When a layer of adsorbed SiF on the Si-terminated IrSi(011) slab (axes labelled so that b < a < c) (surface cell area 1.57 nm²) is calculated with rev-vdW-DF2 (remark: not checked against measurements), the mean formation energy per adsorbate at 10.2 per nm², referenced to HF(g), SiH4(g) and H2(g) is -1.70 eV.
When the reaction cyclo[CCCH2CH2CH(O)CHCH2CH2]* + O* → cyclo[CCCH2CH2CCH(O)CH2CH2]* + OH* on Ir(211) is calculated with harmonic transition-state theory on rev-vdW-DF2 (remark: this method missed its lab check on barriers; a lower path, on which other bonds change too, may exist; a much lower path may exist), the lg(kf/s⁻¹) at 200 °C, site-normalised, unit coverages is -10.4, the lg(kf/s⁻¹) at 300 °C, site-normalised, unit coverages is -6.2, the lg(kf/s⁻¹) at 400 °C, site-normalised, unit coverages is -3.3 and the log10 kb (s⁻¹ per site, unit coverages) at 300 °C is -4.9.
We ran rev-vdW-DF2 on an adsorption layer of NH3 on the (021) facet of TiSi2 (C49 phase, silicon termination, cell edges a < c < b) (surface cell area 1.36 nm²) (remark: at best metastable in rev-vdW-DF2) and found that its work function of the adsorbate-covered surface at 5.2 per nm² is 2.33 eV and its q_Bader per adsorbate (average, 5.2 nm⁻²) is -0.09 e.
When an ordered substitutional alloy with Si occupying 1/8 of the N sites in aluminum nitride (No. 186) (wurtzite phase, neutral Al8N7Si cell with P3m1 symmetry, sheared on the (10-10) plane in the [-12-10] direction, all other stresses relaxed to zero) is calculated with HSE06 on r²SCAN geometries (remark: not checked against measurements; earlier instabilities weren't tested), the estimated ideal shear strength (ISS) at the peak strain from r2SCAN is 13.0 GPa.
When Sr-substituted wurtzite Zn0.67Mg0.33O (4.17% cation-site substitution) (no applied stress, one SQS realization with cell contents Zn30Mg16Sr2O48, uniformly poled (one domain)) is calculated with HSE06 (remark: not checked against measurements), the elastic tensor component C11 is 198 GPa, the elastic tensor component C12 is 110 GPa, the elastic tensor component C13 is 97 GPa, the elastic tensor component C33 is 182 GPa and the elastic tensor component C44 is 45 GPa.
When a substitutional nitrogen impurity (N_O) in amorphous In-Ga-Zn-O of composition In:Ga:Zn = 4:2:3 (site: O, original bonds: O–In 2.05 Å, O–In 2.10 Å, O–In 2.11 Å) is calculated with DD-PBE0 (remark: a learned potential made the glass; not checked against measurements, and a related check on crystals missed; one site in one model), the Ec − ε(1+/1−) is 0.99 eV and the ε(1+/1−) − Ev is 2.23 eV.
When the reaction O-H* + MoOCl4 → O-MoOCl3* + HCl at a full inhibitor layer of ethanol (bound by EtOH + OH* → C2H5O* + H2O; 5.4 per nm²) on amorphous Al2O3 with 7.2 OH/nm² (cell footprint 1.11 nm², gas pressure set to 10 Pa) is calculated with transition-state theory on rev-vdW-DF2//r²SCAN+rVV10 (remark: not checked against measurements; an unconfirmed saddle; one patch of a glass that a learned potential made; the slab has a lower form; with estimated vibrations), the log10[k(400 °C)/s⁻¹] for the adsorbed precursor state reacting is 8.8.
When a Ga atom (bonded to 4 O at 1.81 to 1.88 Å) (the lower in coupling of 2 such) in amorphous indium gallium zinc oxide with an atomic ratio of In:Ga:Zn = 2:2:1 (pristine, quenched model 6) is calculated with LAK on r²SCAN geometries (remark: such values missed their lab check; a learned potential made the glass), the C_Q(⁷¹Ga) is -16.7 MHz.
We ran scalar-relativistic LDA on a two-atom system of uncharged S and W in free space (head-on approach along the lowest potential curve found, at the stated c.m. energy) (remark: not checked against measurements) and found that its internuclear separation at closest approach for E = 1000 eV is 0.579 Å and its internuclear separation at closest approach for E = 3000 eV is 0.4096 Å.
When *CH2 → *CH + *H on the Hf/N-terminated HfN(100) facet is calculated with rev-vdW-DF2 (remark: the program warned about an electronic state), the C-H bond length in the transition state (breaking bond) is 1.71 Å, the magnitude of the imaginary frequency at the transition state in the rigid-slab approximation is 907 1/cm, the total net Bader charge of the adsorbed species in the TS geometry is -0.59 e and the ZPE correction to Ea,fwd is -0.09 eV.
We ran ωB97M-V//r²SCAN+rVV10 on amorphous Si3N4 with 4.3 NH2 and 4.3 NH per nm², with adsorbed CHF3 (adsorbed without dissociation, 0.86/nm²) (remark: not checked against measurements; one small patch, and a learned potential made the glass; the surface is metastable, as it has a lower form) and found that its energy of adsorption, negative when adsorption is favorable is -0.59 eV.
When the reaction [CH3S]* + MoCl5 → Cl* + [CH3S]MoCl4* at a full inhibitor layer of methanethiol (bound by MeSH → CH3S* + ½ H2; 6.2 per nm²), less one molecule per cell, on clean (100) surface of TiN (cell footprint 1.78 nm², gas pressure set to 10 Pa) is calculated with transition-state theory on r²SCAN+rVV10 (remark: not checked against measurements; from a constrained structure, not a true saddle; in the adsorbed product the ligand only bridges to the surface; its electronic state is in doubt; the adsorbed precursor is ionized, so this holds only at about one per cell; the product can fall back, so it assumes a further step that takes 1 s; the top may be a constrained point on the way into the layer; with estimated vibrations), the log10 of the site-normalised net rate (s⁻¹) at 250 °C, parallel reactions not considered is 4.1, the log10 of the site-normalised net rate (s⁻¹) at 400 °C, parallel reactions not considered is 3.5 and the log10 of the site-normalised net rate (s⁻¹) at 550 °C, parallel reactions not considered is 0.3.
When the gas-phase ion-pair formation e⁻ + Al(MeCp)Me2 → AlMe2⁺ + MeCp⁻ + e⁻ is calculated with B2GP-PLYP-D3(BJ)//ωB97X-D3(BJ) (remark: not checked against measurements), the thermodynamic threshold (T = 0 K) is 7.78 eV.
When the aqueous cleavage of the Ga-O bond of Ga(OH)2(H2O)-OSn(OH)3 (a cluster model of an oxide of In, Ga, Zn or Sn, such as IGZO or ITO) by OH⁻ (hydrolysis reaction, 3 additional explicit waters, etchant concentration 1 mol/L) is calculated with ωB97M-V/C-PCM//B3LYP-D4 (remark: this method missed its lab check; the change with temperature is unreliable; the metal has fewer neighbors than in many solids, so may react far more easily than its film; the metal may hold too few waters; ωB97M-V's barriers on metals are below measured ones; forms with a further bridge, which can be much lower, were left out), the log10 of the per-bond transition state theory rate in s⁻¹ at 80 °C in 1 M etchant is 8.4.
We ran DD-PBE0 on HSE06 geometries on a Cu substitutional in diamond (carbon) (charge -1, spin 1, about C2v symmetry, nucleus: Cu with 8 C at 1.76 to 2.49 Å, part of the defect and with the most spin) (remark: not checked against measurements) and found that its nuclear quadrupole coupling constant e²qQ/h of ⁶³Cu is 108 MHz.
We ran HSE06-D3(BJ)//r²SCAN+rVV10 on the etch step (*Si)3SiF + F2(g) → (*Si)2SiF2 + *SiF (F2 breaking the Si-Si back bond) on Si(111) covered by 1 ML F (one per top Si atom) (1.15 nm² surface cell) (remark: not checked against measurements) and found that its energy of reaction, separated reactants to product is -6.49 eV.
When D022 Al3Ti (I4/mmm) (D022 structure) is calculated with RPBE (remark: not checked against measurements), the square of the intraband plasma energy along the a axis is 18.4 eV² and the squared Drude plasma frequency (ħω_p)² along c is 15.3 eV².
When a Ga atom (bonded to 4 O; 2.49 Å from the defect) at an O vacancy holding one H (charge +1; as H on metal; the missing O was bonded to 1 In and 2 Ga; nearest metals Ga at 1.7 Å, In at 2.2 Å, Ga at 2.5 Å, Zn at 3.0 Å and Ga at 3.5 Å) in InGaZnO4 in a low-density amorphous state at 5.53 g/cm³ is calculated with r²SCAN (remark: such values missed their lab check; a learned potential made the glass), the C_Q(⁷¹Ga) is 18.6 MHz and the electric field gradient asymmetry parameter is 0.40.
We ran r²SCAN+rVV10 on HF-adsorbed MgO(100) (surface density 11.4 HF nm⁻², no preadsorbed species) (1.41 nm² surface cell) (remark: a rebuilt layer, which a real surface needn't reach; from a provisional projection) and found that its mean H-O ICOHP for added H bonded to 1 O is -9.60 eV and its average H–O ICOBI of added H atoms coordinated to 1 O is 0.79.
We ran rev-vdW-DF2 on Ti single atom + V_S(top) in free-standing 1H-TaS2 monolayer (binding site reached from above, in-plane periodic sheet, 47 atoms per cell excluding the adatom) and found that its work function on the side with the atom is 5.20 eV.
When the reaction Ru(PhEt)(chd)* → Ru(PhEt)* + chd* on Ru(0001) precovered with 1.3 PhEt per nm² (1.59 nm² cell, PhEt: ethylbenzene, chd: 1,3-cyclohexadiene) is calculated with r²SCAN+rVV10//rev-vdW-DF2 (remark: the same calculation in rev-vdW-DF2 missed its lab check on clean surfaces' barriers; the path may rise further; any barrier to entering the layer is left out; only an estimate, as no saddle converged), the transition-state energy relative to the gas-phase reactant is -0.71 eV.
We ran B2GP-PLYP-D3(BJ)//ωB97X-D3(BJ) on gaseous SbCl2(NHMe) (name: dichloro(methylamido)antimony) (remark: not checked against measurements) and found that its IP_vert is 9.45 eV, its EA_ad is 1.52 eV and its negative-ion vertical detachment energy is 2.72 eV.
We ran HSE06 on As on Ge's site next to a vacancy of O in rutile GeO2 (P42/mnm) (in its lowest form at each charge) (remark: its two charges lie on unlike sites or axes; not checked against measurements) and found that its ε(1+/1−) − Ev is 3.65 eV, its pressure derivative of the (+1/-1) level position above the valence-band maximum is 8 meV/GPa and its pressure coefficient of the energy separation from the (+1/-1) level up to the CBM is 44 meV/GPa.
We ran rev-vdW-DF2 on P in place of one Si atom in the top plane of the Si-terminated tetragonal MoSi2(112) surface (remark: this method missed its lab check on pure metals) and found that its substitutional incorporation energy (P source: gaseous PH3 minus 3/2 H2, Si sink: crystalline Si) is -0.65 eV and its segregation energy E_seg with respect to the same type of site at a depth of 4.4 Å (negative if this site is favoured) is -0.33 eV.
We ran optB88-vdW//rev-vdW-DF2 on RhF* → Rh* + F* on I-precovered Rh(111) (4.0 I/nm²) (surface cell area 1.01 nm²) (remark: this method puts whole depositions too far uphill) and found that its ΔEr (each adsorbed species calculated separately) is 0.15 eV.
When an O atom (bonded to 1 In and 2 Ga; 3.18 Å from the defect) at an O vacancy holding one H (charge +1; as H on metal; the missing O was bonded to 3 In and 1 Ga; nearest metals In at 2.1 Å, In at 2.4 Å, In at 2.5 Å, Ga at 3.2 Å and Ga at 3.4 Å) in amorphous InGaO_x (In/Ga = 3/1) is calculated with HSE06 on r²SCAN geometries (remark: such values missed their lab check; a learned potential made the glass; includes a lasting rearrangement of the glass), the ¹⁷O NMR quadrupolar coupling parameter C_Q is 5.88 MHz.
When an O atom (bonded to 3 In and 1 Zn; 3.55 Å from the defect) at interstitial H (charge -1; as a hydroxyl; nearest metals Zn at 2.5 Å, Ga at 2.9 Å, In at 2.9 Å, Ga at 2.9 Å and In at 3.0 Å) in amorphous In-Ga-Zn oxide (In:Ga:Zn = 3:1:2) is calculated with r²SCAN (remark: such values missed their lab check; a learned potential made the glass; it may ionize in a larger cell; metals trap two of the electrons, and in HSE06 such forms are almost never as stable as charge +1), the ¹⁷O NMR quadrupolar coupling parameter C_Q is 1.99 MHz and the electric field gradient asymmetry parameter is 0.62.
When the reaction [C2H3O2]* + Hf(NMe2)4 → NMe2* + [C2H3O2]Hf(NMe2)3 (Hf(NMe2)4 = tetrakis(dimethylamido)hafnium) at a full inhibitor layer of acetic acid (bound by AcOH + OH* → C2H3O2* + H2O; 3.4 per nm²) on amorphous SiO2 with 4.1 OH/nm² (cell footprint 1.45 nm², gas pressure set to 10 Pa) is calculated with transition-state theory on optB88-vdW//r²SCAN+rVV10 (remark: not checked against measurements; one patch of a glass that a learned potential made; the slab has a lower form; with estimated vibrations), the −kB d ln k_des/d(1/T) of the gaseous product at 250 °C is 1.20 eV and the common logarithm of k_des in s⁻¹ for the volatile product at 250 °C is 9.5.
When RhSi (Pnma) (0.2 at.% excess Si) is calculated with PBEsol + transition-state theory with r²SCAN vibrations (remark: the same calculation in r2SCAN missed its lab check on diffusion in compounds; a lower path may exist), the diffusion activation energy Q in the a direction at 300 °C for net transport of entire formula units (not tracer diffusion) is 3.31 eV, the base-10 logarithm of the formula-unit diffusion coefficient for net, non-tracer transport parallel to a, in cm²/s, at 100 °C is -46.5, the base-10 logarithm of the formula-unit diffusion coefficient for net, non-tracer transport parallel to a, in cm²/s, at 300 °C is -31.5 and the base-10 logarithm of the formula-unit diffusion coefficient for net, non-tracer transport parallel to a, in cm²/s, at 400 °C is -27.1.
We ran r²SCAN+rVV10 on a superlattice built from repeated rutile TiO2/GeO2 (001) bilayers (3 then 3 cation planes per repeat, zero-stress cell, Amm2 (No. 38), axes as in ideal rutile, a ≤ b) (remark: not checked against measurements; undoped rutile TiO2 comes out much too soft) and found that its mean Ti polar displacement ⟨ua⟩ is 0.072 Å, its average polar displacement of Ti along b is 0.072 Å and its average polar shift of Ti in the c direction is 0.000 Å.
When an O atom (neighbours Ga at 1.87 Å (which has 4 O), Zn at 2.00 Å (5 O), Zn at 2.00 Å (3 O), Ga at 2.33 Å (5 O); H at 2.22 Å; 2.22 Å from the defect) at an O vacancy holding one H (charge -1; as H on metal; the missing O was bonded to 2 Ga and 1 Zn; nearest metals Ga at 1.3 Å, Ga at 2.0 Å, Zn at 2.1 Å, Ga at 3.1 Å and Ga at 3.3 Å) in amorphous GaZnO_x (Ga/Zn = 2/1) is calculated with r²SCAN (remark: not checked against measurements; a learned potential made the glass; metals trap two of the electrons, and in HSE06 such forms are almost never as stable as charge +1; without the cell's charged background, about 0.2 eV higher per unit of positive charge; with the core hole its sign may differ), the initial-state O 1s core-level binding energy shift relative to the O average in the defect-free film is -0.15 eV and the O 1s BE shift (initial state only, same atom, defective minus pristine) is -0.57 eV.
When the process HF + Si(NH2)2(SiH3)(NHSiH3) → SiH3(NH2) + SiF(NH2)2(SiH3) in the aqueous phase (non-ionized species at 1 mol·L⁻¹ in pure water, solvent not modeled explicitly) is calculated with PBE0-D3(BJ)/SMD//B3LYP-D4 (remark: checked against only a few measurements; the continuum hydrates HF too weakly), the reaction free energy at 25 °C is -77.0 kJ mol⁻¹.